Calculated properties

r2SCAN+rVV10 predicts that MoCl5 adsorbed on a full inhibitor layer of 3-hexyne (bound by hexyne → C6H9* + ½ H2; 2.7 per nm²), less one molecule per cell, on pristine Cu(111) (1.48 nm² cell) (remark: the inhibitors move aside, over an unknown barrier) has a shortest distance from the molecule's Cl to the surface's Cu of 2.32 Å, a shortest distance from the molecule's Mo to the surface's Cu of 2.59 Å, a height of the precursor's Mo above the undisturbed layer's top heavy atom of -1.1 Å and a net Bader charge of the adsorbed molecule of -1.43 e.